- Zr(CH3NCH2) adsorbed on Si-terminated ZrSi2(021) (axes c < a < b): optB88-vdW//rev-vdW-DF2 (remark: the same calculation in rev-vdW-DF2 missed its lab check) ΔE_form (ref. Zr(s), CH4(g), NH3(g), H2(g)) 0.73 eV